Computed values

Compound, Space group, System, Theory, Remark, Result
wurtzite GaN, #186, "B_Ga–Be_Ga pair, charge 0, spin 1/2, about Cs symmetry, nucleus: N with 1 B at 1.67 Å and 3 Ga at 1.98 to 2.00 Å, 2.51 Å from the atom with the most spin", r²SCAN on HSE06 geometries, -, C_Q(¹⁴N) 1.07 MHz; spin density integrated over the atom's Voronoi cell 0.093 electrons
anatase (TiO₂), -, "Ni_Ti, charge +1, spin 1/2, about Cs symmetry, nucleus: O with 1 Ni at 1.84 Å and 2 Ti at 1.95 to 1.97 Å, 3.65 Å from the atom with the most spin", HSE06, "a lower, rearranged state exists", l = 1 component of the spin population in the atom's PAW sphere -0.014 electrons
amorphous gallium zinc oxide with an atomic Ga:Zn ratio of 2:1, -, "O atom (bonded to 3 Ga; to 2 Ga without the defect; 3.33 Å from the defect) at interstitial H (charge -1; as a hydroxyl; nearest metals Ga at 2.5 Å, Ga at 2.7 Å, Ga at 3.1 Å, Ga at 3.3 Å and Ga at 3.3 Å)", r²SCAN, such values missed their lab check; a learned potential made the glass; metals trap two of the electrons; includes a lasting rearrangement of the glass, ¹⁷O quadrupole coupling C_Q (eQV_zz/h) 6.21 MHz; EFG tensor asymmetry 0.28
a-Al₂O₃ with 7.2 F atoms/nm², -, "etch step *AlF + *O + HF(g) + H2O(g) → *AlF-F + *O-H + H2O(g) (HF splitting its H-F bond over AlF and O, with H2O as the proton's relay), at a site with one Al, initially bonded to F at 1.78 Å and to O at 1.80, 1.88, 1.88 and 1.88 Å, 1.11 nm² cell", transition-state theory on r²SCAN+rVV10, "not checked against measurements; a barrierless path may exist; a higher saddle may lie on the way; a lower path may exist; a surface atom is also pulled from its site; one patch of a glass that a learned potential made; one site of one small amorphous model; the products lie above the transition state; the saddle covers only a later part of the step; the surface is metastable, as it has a lower form", "log (base 10) of the forward rate constant in 1/s at 25 °C, with the barrier measured from the start of the path 7.2; log (base 10) of the forward rate constant in 1/s at 250 °C, with the barrier measured from the start of the path 9.9; log (base 10) of the forward rate constant in 1/s at 600 °C, with the barrier measured from the start of the path 11.5"
α-cristobalite SiO₂(101) slab bearing 4.9 single silanols (≡Si-OH) per square nanometer of surface, -, "band of the O-H stretch of weakly hydrogen-bonded OH bonded to Si (one mode per cell) at the reacting site before the step O-HfCl3* + tBuOH → O-HfCl2(OtBu)* + HCl (earlier: HfCl4 binds at O-H and loses Cl as HCl), cell area 1.6 nm²", rev-vdW-DF2, not checked against measurements, IR band intensity per simulation cell (electric field along the surface normal) 1.9 km/mol
"Sr+Ti co-substituted AlN in the zinc blende structure (cation site fractions: Sr 12.5%, Ti 12.5%)", -, "fully relaxed, single Al₃₆Sr₆Ti₆N₄₈ SQS", HSE06 on r²SCAN+rVV10 geometries, not checked against measurements, ΔE_VBM with respect to the wurtzite phase (aligned at anion sites) -0.25 eV; CBM relative to wurtzite CBM (aligned at the anions) 0.20 eV
the reaction Al(CH3)2Cl* → Al(CH3)2* + Cl* on Al/Sc-terminated Al3Sc(111) precovered with 3.0 (Cp) per nm², -, 2.03 nm² cell, RPBE//rev-vdW-DF2, the saddle has no imaginary mode on a rigid slab; the surface itself rearranges; may include a further rebuilding of the surface, E_TS − E(gas-phase reactant) 0.81 eV
Al1 Ru1, #221, "Ir diffusion via vacancies, replacing ruthenium, with a ruthenium-site vacancy as its partner", r²SCAN, -, Bader charge on Ir at the saddle point -2.06 e; transition-state iridium magnetic moment 0 μB; relaxation volume at the saddle point 2.6 Å^3; shortest Ir-Al interatomic distance at the saddle point 2.39 Å